MS0 run on YNiIn in P63/mmc, hexagonal (remark: doubtful: it includes the strain energy of another functional's geometry) finished: relative energy vs. the P-62m polymorph = 105.7 meV per atom
PET-MAD-S 1.6 (machine-learned potential) run on HgCu5 in P4/mmm, tetragonal finished: relative energy vs. the P-62m polymorph = -11.36 meV per atom